Zn2SnSbAsTe [No. 156] | HSE06 with spin-orbit coupling | band gap by HSE06 with spin-orbit coupling 0.04 eV
La3PtBi2Sb [R3m] | HSE06 with spin-orbit coupling | band gap by HSE06 with spin-orbit coupling 0.00 eV | inversion energy by HSE06 (negative if inverted) -0.20 eV
Pb2PoS [No. 166] | HSE06 with spin-orbit coupling | band gap by HSE06 with spin-orbit coupling 0.00 eV
GaBi [Pnnm] | HSE06 with spin-orbit coupling | band gap by HSE06 with spin-orbit coupling 0.00 eV | inversion energy by HSE06 (negative if inverted) -0.42 eV
α-Na2MgPb | HSE06 with spin-orbit coupling | band gap by HSE06 with spin-orbit coupling 0.00 eV | inversion energy by HSE06 (negative if inverted) -0.84 eV
cadmium zinc antimonide (CdZnSb2) [No. 11] | HSE06 with spin-orbit coupling | band gap by HSE06 with spin-orbit coupling 0.09 eV | inversion energy by HSE06 (negative if inverted) 0.15 eV
CdGaBiSe [P63mc] | HSE06 with spin-orbit coupling | band gap by HSE06 with spin-orbit coupling 0.00 eV | inversion energy by HSE06 (negative if inverted) -0.72 eV
La2PtBiSb [R3m] | HSE06 with spin-orbit coupling | band gap by HSE06 with spin-orbit coupling 0.00 eV | inversion energy by HSE06 (negative if inverted) -0.15 eV
Bi2Po2Te [No. 166] | HSE06 with spin-orbit coupling | band gap by HSE06 with spin-orbit coupling 0.00 eV | inversion energy by HSE06 (negative if inverted) -1.24 eV